DFT-PBE run on Sc6InN7 [C2/m], +2.25% shear, axes [010] and [100] finished: mean distance to the nearest neighbour = 2.213 Å, shortest distance from In to its first shell of neighbours = 2.267 Å, longest distance from In to its first shell of neighbours = 2.362 Å
DFT-PBEsol run on HfZrTaSe6, atomically thin sheet, strained +0.75% along both in-plane axes finished: mean distance to the nearest neighbour = 2.620 Å, height between the outermost atoms = 3.231 Å, shortest distance from Ta to its first shell of neighbours = 2.582 Å, longest distance from Ta to its first shell of neighbours = 2.606 Å
DFT-r2SCAN run on ordered Ta0.25Nb0.75O2 [Cmmm], +3.6% shear, axes [010] and [100] finished: mean distance to the nearest neighbour = 1.999 Å, shortest distance from Nb to its first shell of neighbours = 1.946 Å, longest distance from Nb to its first shell of neighbours = 2.177 Å
DFT (LDA) run on ZrSnSe4, atomically thin sheet, lattice fixed to that of ZrSnS4 finished: mean distance to the nearest neighbour = 2.652 Å, height between the outermost atoms = 3.297 Å, mean distance from the Se site to its 3 nearest neighbours = 2.665 Å
DFT-r2SCAN run on TiAl3 [I4/mmm], lattice fixed to that of ZrAl3 finished: mean distance to the nearest neighbour = 2.828 Å, mean distance from the Ti site to its 12 nearest neighbours = 2.901 Å
DFT-PBE run on rock-salt ScN [Fm-3m], +2% biaxial (001) strain at constant perpendicular cell length finished: mean distance to the nearest neighbour = 2.259 Å, shortest distance from N to its first shell of neighbours = 2.259 Å, longest distance from N to its first shell of neighbours = 2.304 Å
r²SCAN+D3(BJ) run on SnCl4 [P2/c], +2.4% biaxial (001) strain at constant perpendicular cell length finished: mean distance to the nearest neighbour = 2.399 Å, shortest distance from Cl to its first shell of neighbours = 2.324 Å, longest distance from Cl to its first shell of neighbours = 2.602 Å
DFT-r2SCAN run on NiAs-type TiAs, +1.6% biaxial (0001) strain at constant perpendicular cell length finished: mean distance to the nearest neighbour = 2.630 Å, shortest distance from Ti to its first shell of neighbours = 2.630 Å, longest distance from Ti to its first shell of neighbours = 2.630 Å
DFT-PBEsol run on HfSnSe2Te2, atomically thin sheet, strained +1% along both in-plane axes finished: mean distance to the nearest neighbour = 2.733 Å, height between the outermost atoms = 3.366 Å, shortest distance from Te to its first shell of neighbours = 2.909 Å, longest distance from Te to its first shell of neighbours = 2.958 Å
DFT-PBE run on Pd2MnNiO4 [C2/m], lattice fixed to that of Pd2CoNiO4 finished: mean distance to the nearest neighbour = 1.935 Å, mean distance from the Mn site to its 6 nearest neighbours = 1.919 Å
DFT-r2SCAN run on GaAlAs2 [P3m1], +3.6% biaxial strain in the (0001) plane, other dimensions held finished: mean distance to the nearest neighbour = 2.493 Å, shortest distance from As to its first shell of neighbours = 2.491 Å, longest distance from As to its first shell of neighbours = 2.526 Å
PBE+D3(BJ) run on YTaSe2Te2 [P-6m2], lattice fixed to that of YVSe2Te2 finished: mean distance to the nearest neighbour = 2.798 Å, mean distance from the Ta site to its 6 nearest neighbours = 2.814 Å